First-principles data

At the r²SCAN+rVV10//rev-vdW-DF2 level, the dissociation step CH3NC(CH2)NCH3(a) → CH3NCNCH3(a) + CH2(a) on the Si-terminated CoSi2(111) slab with extra Si preadsorbed at an areal density of 16.1 nm⁻² (1.12 nm² surface supercell) (remark: the same calculation in rev-vdW-DF2 missed its lab check on clean surfaces' barriers; the barrier may be too high, as the path starts above the reactants' lowest state; the surface itself rearranges) shows a forward activation barrier from the adsorbed reactant of 2.15 eV and a transition-state energy relative to the separately adsorbed products of 0.98 eV.

According to r²SCAN+rVV10//rev-vdW-DF2, the reaction Al(N(CH3)2)2(iPr-amd)* → Al(N(CH3)2)2* + iPr-amd* on Al-terminated θ-CuAl2(001) (iPr-amd: N,N'-diisopropylacetamidinate) (remark: the same calculation in rev-vdW-DF2 missed its lab check; the surface itself rearranges; a much lower path may exist; DFT didn't follow the whole path) has a forward activation barrier from the adsorbed reactant of 2.40 eV and a transition-state level on the energy profile, with the gas-phase reactant as zero of -0.03 eV.

According to r²SCAN+rVV10//rev-vdW-DF2, the dissociation of adsorbed Ta(CH3O) into adsorbed Ta and adsorbed CH3O on the Si-terminated TaSi2(10-12) surface (remark: the same calculation in rev-vdW-DF2 missed its lab check; the saddle has no imaginary mode on a rigid slab; the barrier may be too low, as DFT didn't follow the whole path) has a forward activation barrier from the adsorbed reactant of 1.99 eV.

At the rev-vdW-DF2 level, SiH3F(a) → SiH3(a) + F(a) on the Mo(111) facet (remark: this method missed its lab check; it probably has a faster way to split; DFT didn't follow the whole path) shows a forward activation barrier from the adsorbed reactant of 0.13 eV and a transition-state level on the energy profile, with the gas-phase reactant as zero of -1.35 eV.

At the r²SCAN+rVV10//rev-vdW-DF2 level, the reaction CH2CHCHCHCHCHCC* → CHCHCHCHCHCHCC* + H* on Cu(111) (remark: the same calculation in rev-vdW-DF2 missed its lab check) shows a forward activation barrier from the adsorbed reactant of 1.14 eV.

At the optB88-vdW//rev-vdW-DF2 level, the reaction Ir(Me-amd)* → Ir(CH3NC(CH3)NCH2)* + H* on Al/Ir-terminated IrAl(110) (Me-amd: N,N'-dimethylacetamidinate) (remark: the same calculation in rev-vdW-DF2 missed its lab check) shows a forward activation barrier from the adsorbed reactant of 0.50 eV.

According to RPBE//rev-vdW-DF2, CHNH* → CH* + NH* over the Si-terminated (011) facet of IrSi (b < a < c) has a forward activation barrier from the adsorbed reactant of 1.80 eV.

At the r²SCAN+rVV10//rev-vdW-DF2 level, the reaction HCl* → Cl* + H* on Mo/N-terminated β-Mo2N(001) (remark: the same calculation in rev-vdW-DF2 missed its lab check) shows a forward activation barrier from the adsorbed reactant of 0.03 eV and a transition-state level on the energy profile, with the gas-phase reactant as zero of -0.50 eV.

At the rev-vdW-DF2 level, the dissociation step *W(CH3)Cl4 → *WCl4 + *CH3 on the (110) facet of W (remark: this method missed its lab check) shows a forward activation barrier from the adsorbed reactant of 0.46 eV.

At the optB88-vdW//rev-vdW-DF2 level, CH2CC(O)CCHCHC(a) → CHCC(O)CCHCHC(a) + H(a) on the Ir(111) facet (remark: the same calculation in rev-vdW-DF2 missed its lab check) shows a forward activation barrier from the adsorbed reactant of 0.55 eV.

According to rev-vdW-DF2, the reaction Mo(N(CH3)2)4* → Mo(CH3NCH2)(N(CH3)2)3* + H* on Si-terminated hexagonal MoSi2(10-11) (remark: this method missed its lab check; the barrier may be too low, as DFT didn't follow the whole path) has a forward activation barrier from the adsorbed reactant of 1.08 eV and a transition-state level on the energy profile, with the gas-phase reactant as zero of -1.43 eV.

At the optB88-vdW//rev-vdW-DF2 level, the surface reaction cyclo[CH(SiCl)CHCHCHCH](ads) → cyclo[CH(Si)CHCHCHCH](ads) + Cl(ads) on PtSi(011) (Si termination, b < a < c setting) (remark: the same calculation in rev-vdW-DF2 missed its lab check; only an estimate, as no saddle converged) shows a forward activation barrier from the adsorbed reactant of 0.56 eV.

At the RPBE//rev-vdW-DF2 level, AlH3F(a) → AlH2F(a) + H(a) on the Ru(0001) facet shows a forward activation barrier from the adsorbed reactant of 0.10 eV.

According to r²SCAN+rVV10//rev-vdW-DF2, the reaction SiCl2CH3* → CH3* + SiCl2* on Si-terminated NiSi2(111) (remark: the same calculation in rev-vdW-DF2 missed its lab check) has a forward activation barrier from the adsorbed reactant of 1.84 eV.

According to optB88-vdW//rev-vdW-DF2, the dissociation of SiBr2I* into SiBrI* and Br* on the Si-terminated TiSi(210) surface (lattice parameters b < c < a) (remark: the same calculation in rev-vdW-DF2 missed its lab check; the saddle is mainly another motion than the bond's breaking) has a forward activation barrier from the adsorbed reactant of 0.05 eV.

At the r²SCAN+rVV10//rev-vdW-DF2 level, the reaction SiH3N(CH3)2* → SiH2N(CH3)2* + H* on Co/Si-terminated CoSi(100) precovered with 1.3 iPr-amd per nm² (1.56 nm² cell, iPr-amd: N,N'-diisopropylacetamidinate) (remark: the same calculation in rev-vdW-DF2 missed its lab check on clean surfaces' barriers; it may split as it lands; the slab's lower magnetic state isn't used) shows a forward activation barrier from the adsorbed reactant of 0.08 eV.